DFT results

compound; symmetry; system; theory; remark; result
bulk Rh; Fm-3m; etch reaction Rh(s) + 2 HCl(g) + 2 CO(g) → RhCl2(CO)2(g) + H2(g); RPBE//r²SCAN+rVV10; only r2SCAN+rVV10 has a lab check's verdict; overall reaction energy per atom removed -0.49 eV
clean Si(001)-2×1; -; "band of the rock of SiH2 bonded to Si (mixed with the wag of SiH2 bonded to Si; one mode per cell) at the reacting site after the step Si2H6(g) → Si2H5* + H* (at the two atoms of one dimer (bare Si and bare Ge)), 2.4 nm² cell"; rev-vdW-DF2; "not checked against measurements; the product may have lower forms"; infrared intensity (per cell, field normal to the surface) 12 km/mol
decomposition of surface-bound CH3CH(CH3)NCH to surface-bound CH3CH(CH3)NC and hydrogen adatom on Ni(111); -; -; harmonic transition-state theory on rev-vdW-DF2; this method missed its lab check on barriers; "log10 of the forward rate constant in s⁻¹ (200 °C) 6.9; log10 of the forward rate constant in s⁻¹ (300 °C) 8.1; log10 of the forward rate constant in s⁻¹ (400 °C) 9.0; log10 of the backward rate constant in s⁻¹ (300 °C, per site at unit coverages) 4.5"
SiH2(NHtBu)2 adsorbed on bare NiSi(010), in the setting Pnma, whose b is the shortest axis; -; molecularly adsorbed at 0.44 per nm²; r²SCAN+rVV10; "the thin slab distorts; the surface is metastable, as it has a lower form"; "shortest bond from adsorbate Si to surface Ni 2.24 Å; shortest bond from adsorbate N to surface Si 1.96 Å; shortest bond from adsorbate H to surface Ni 1.56 Å; largest change in Si-H bond length on adsorption 0.195 Å; largest change in Si-N bond length on adsorption 0.168 Å; largest change in C-N bond length on adsorption 0.063 Å"
wurtzite GaN co-doped with Mg (16.7% of cation sites) and Si (16.7% of cation sites); -; (0001) film, εxx = εyy = -2%, single SQS cell (Ga32Mg8Si8N48); LDA; not checked against measurements; "lattice constant a 3.080 Å; lattice constant c 5.150 Å"
gas-phase dissociative ionization e⁻ + GaBr3(thf) → GaBr2(thf) + Br⁺ + 2 e⁻; -; thf: tetrahydrofuran; ωB97M-V//ωB97X-D3(BJ); not checked against measurements; thermochemical threshold energy at 0 K 15.47 eV
bare Mo(110); -; "reaction [C5H4N]* + Mo(CO)6 → [C5H4N]Mo(CO)5* + CO at a full inhibitor layer of pyridine (bound by pyridine → C5H4N* + ½ H2; 4.6 per nm²), 1.54 nm² cell"; optB88-vdW//r²SCAN+rVV10; not checked against measurements; "reaction energy (from the separated reactants to the adsorbed products) 1.47 eV; reaction energy (from the separated reactants to the separated products) 1.90 eV"
the reaction Ir(CH2CHCH2)* → Ir* + CH2CHCH2* on Si-terminated IrSi(011) (axes b < a < c); -; -; r²SCAN+rVV10//rev-vdW-DF2; this method puts whole depositions too far uphill; reaction energy (each species adsorbed separately) 0.74 eV
monoclinic hafnium dioxide; -; Li_Hf, net magnetization 3 μB (q = +2), 2 μB (q = +1); r2SCAN; "the same atoms are lower as another defect; the spin is unsure; one charge would lose its carrier to a band; depends on the cell's size; from an extrapolated curve; such values missed their lab check"; "relaxation energy (charge +2, from the geometry of charge +1) 0.34 eV; Huang Rhys factor (charge +2, from the geometry of charge +1) 5.9"
clean Ru(0001) surface; -; "reaction Hf(NMe2)4 → Hf(NMe2)3* + NMe2* (Hf(NMe2)4 = tetrakis(dimethylamido)hafnium) at a full inhibitor layer of acetylacetone (enol) (bound by Hacac → C5H7O2* + ½ H2; 2.5 per nm²), 1.57 nm² periodic slab, gas held at 10 Pa"; transition-state theory on rev-vdW-DF2//r²SCAN+rVV10; "not checked against measurements; from a constrained structure, not a true saddle; other bonds change too; the inhibitors move aside, over an unknown barrier; with estimated vibrations"; "log10 of the net rate per site in s⁻¹, ignoring competing reactions (150 °C) -16.1; log10 of the net rate per site in s⁻¹, ignoring competing reactions (250 °C) -14.3; log10 of the net rate per site in s⁻¹, ignoring competing reactions (350 °C) -13.0"
polar orthorhombic (Pca21) HfO2 with Gd on 12.5% of the cation sites and compensating vacancies on 3.12% of the O sites; -; (111) film at +2% biaxial strain, one quasi-random Hf28Gd4O62 cell, single domain, axis 1 the long one and 3 along the polarization as counted from fluorite; r2SCAN; "not checked against measurements; the polar phase is strongly distorted"; "elastic constant C44 65 GPa; elastic constant C55 36 GPa; elastic constant C66 81 GPa"
pair of neutral Ti and Sn atoms in vacuum; -; lowest-lying state found, central collision (b = 0), energy in the centre-of-mass frame; scalar-relativistic CCSD(T); "not checked against measurements; less sure, as one determinant describes the pair poorly"; distance of closest approach (at 1 eV) 2.059 Å
amorphous InGaZnO4 (cooled at 270 K/ps); -; O atom (bonded to 3 In and 1 Zn at 2.05 to 2.34 Å), defect-free, quenched sample 7; LAK on r²SCAN geometries; "such values missed their lab check; a learned potential made the glass"; quadrupole coupling C_Q of ¹⁷O 1.89 MHz
H interstitial in amorphous In-Ga-Zn-O (In:Ga:Zn = 2:1:1); -; simulation cell of 171 atoms, sample ID 7; HSE06 (relaxed in HSE06) + transition-state theory with r²SCAN prefactors; "a learned potential made the glass; the activation energy is too high, to judge by measurements"; "log10 of the defect's diffusivity in cm²/s (charge +1, at 100 °C) -16.7; log10 of the defect's diffusivity in cm²/s (charge +1, at 200 °C) -13.4; log10 of the defect's diffusivity in cm²/s (charge +1, at 300 °C) -11.2; log10 of the defect's diffusivity in cm²/s (charge +1, at 400 °C) -9.7"
L12 Al3Sc(111) / about 10 Å of melt-quenched TiN / L12 Al3Sc(111) junction; -; lowest-energy one of 3 small samples, layers from the bottom up, close-packed rows in parallel, electrodes twinned; PBEsol; "the same calculation in r2SCAN missed its lab check; a learned potential made the glass; the film has reacted with the leads"; "rigid work of separation (at the weakest rigid cut) 2.67 J/m²; rigid work of separation (between the lower Al3Sc and the TiN) 7.41 J/m²; rigid work of separation (between the TiN and the upper Al3Sc) 3.47 J/m²"
wurtzite ZnO; P63mc; Fe on Zn's site, charge +1, 5 unpaired electrons; PBEsol; -; "on-site force constant of Fe (softest direction) 17.3 eV/Å²; on-site force constant of Fe (intermediate direction) 18.1 eV/Å²; on-site force constant of Fe (stiffest direction) 18.1 eV/Å²"
a-In2O3; -; "In atom (with a share of the trapped electrons; neighbours O at 2.18, 2.20, 2.25 and 2.29 Å; nearest metal In at 2.93 Å; 4.2 Å from the defect) at interstitial H (charge -1; as a hydroxyl; nearest metals In at 2.6 Å, In at 2.7 Å, In at 3.0 Å, In at 3.2 Å and In at 3.2 Å)"; LAK on r²SCAN geometries; "such values missed their lab check, which had only other elements; a learned potential made the glass; it may ionize in a larger cell; metals trap two of the electrons, and in HSE06 such forms are almost never as stable as charge +1; includes a lasting rearrangement of the glass; the sign means little, as η is near 1"; "quadrupole coupling C_Q of ¹¹⁵In -152 MHz; field-gradient asymmetry η 0.90"
amorphous Si3N4 surface with 4.3 NH2 nm⁻² and 4.3 NH nm⁻²; -; "HfCl4 adsorbed on a full inhibitor layer of butylamine (bound by BuNH2 → C4H11N*; 1.7 per nm²), less one molecule per cell,, lateral cell area: 1.16 nm²"; r²SCAN+rVV10; "not checked against measurements; one patch of a glass that a learned potential made; the slab has a lower form"; molecular adsorption energy (negative if bound) -2.71 eV
Si-Si bond oxidation by HOCl in water (silicon cluster model Si(OH)3-SiH3); -; +3 explicit H₂O, c(etchant) = 1 mol/L, stepwise oxidation, alternative to the most favorable path found; LC-ωPBE-D3(BJ)/SMD//B3LYP-D4; this method missed its lab check; Gibbs energy barrier at 25 °C (largest rise from the reactants or any minimum reached first) 92.9 kJ/mol
an isolated pair of neutral K and Se atoms; -; lowest electronic state found, head-on collision, by centre-of-mass energy; scalar-relativistic LDA; not checked against measurements; "distance of closest approach (at 1000 eV) 0.530 Å; distance of closest approach (at 3000 eV) 0.3596 Å"
atomic F adsorbed on α-quartz SiO2(10-10) with 7.6 vicinal silanols per nm²; -; surface coverage 0.76 /nm²; r²SCAN+rVV10; -; "deformation energy of the surface 3.83 eV; interaction energy of the deformed adsorbate and surface -4.87 eV; nonlocal dispersion term of the adsorption energy -0.12 eV; zero-point energy change on adsorption 0.07 eV; highest harmonic wavenumber of the adsorbate 775 cm-1"
gas-phase dissociation ZnH(vinyl) → Zn(vinyl) + H; -; -; PBE0-D3(BJ)//ωB97X-D3(BJ); not checked against measurements; bond dissociation energy at 0 K 3.26 eV
amorphous Al2O3; -; reaction Al-O + CH3OH → Al-OCH3 + H-O of one molecule with one Al-O bond, at one 1.91 Å bond picked as typical, with the attacked Al bonded to 5 O, and the leaving O to 4 Al at angles of 91°, 92° and 156° to the bond; r²SCAN+rVV10; "a learned potential made the glass; other bonds change too; includes a lasting rearrangement of the glass"; zero-point correction to the energy of the molecule beside the bond before it reacts (relative to the free gas and the empty glass) 0.19 eV
5-layer stack of WSe2 in AbA CaC BcB AbA BaB stacking; -; site order: bottom to top, uppercase = anion; HSE06 on r²SCAN+rVV10 geometries; not checked against measurements; "valence band maximum relative to the vacuum above (at Γ) -5.179 eV; share of the valence band maximum on layer 1 from the bottom 15 %; share of the valence band maximum on layer 2 from the bottom 43 %; share of the valence band maximum on layer 3 from the bottom 31 %; share of the valence band maximum on layer 4 from the bottom 10 %; share of the valence band maximum on layer 5 from the bottom 1 %"